| formula | system | method | remark | result |
|---|---|---|---|---|
| GaP | substitutional Ge impurity at the P site (Ge_P), charge -1, atom: P with 4 Ga at 2.34 to 2.37 Å, 3.9 Å from the defect | r²SCAN ΔSCF | such values missed their lab check, which had only other elements; one k-point can split like atoms by about 0.3 eV | core-level P 2p binding-energy shift (relative to the perfect crystal) -0.34 eV; initial-state part of the P 2p shift (relative to the perfect crystal) -0.33 eV; final-state (screening) part of the P 2p shift (relative to the perfect crystal) -0.01 eV |
| InP | In on the P site (In_P), charge +4, atom: P with 5 In at 2.56 to 2.88 Å, 2.9 Å from the defect | PBEsol ΔSCF on r²SCAN geometries | such values missed their lab check, which had only other elements; one k-point can split like atoms by about 0.3 eV | core-level P 2p binding-energy shift (relative to the perfect crystal) 1.07 eV |